First-principles data

HSE06 predicts that Ca4PAsI2 in P2/m has a bulk modulus B of 34 GPa.

SevenNet-l3i5 (machine-learned potential) predicts that tetragonal Zr6CN5 in P4/mmm, No. 123 has a bulk modulus B of 242 GPa.